First-principles data

Crystal, Symmetry, System, Functional, Result
K3AsS4 (011), "Pnma, #62", "outermost layer S, subsurface KS", r²SCAN+rVV10, specific surface energy 0.33 J/m²
Heusler AlHfCo2 (111), -, "outermost layer a half layer of Hf, subsurface Co", DFT-r2SCAN, workfunction 3.17 eV
Ga4ZnAs4S, "R3m, #160", N substituting for S, r²SCAN with HSE06 band edges, acceptor ionization energy (−/0) 0.04 eV; (−/0) CTL below the CBM 1.39 eV
Zn2SiO4 phase III, -, "Zn vacancy, in the growth that favours it most", r²SCAN with HSE06 band edges, energy of defect formation with the Fermi level at the gap centre 3.53 eV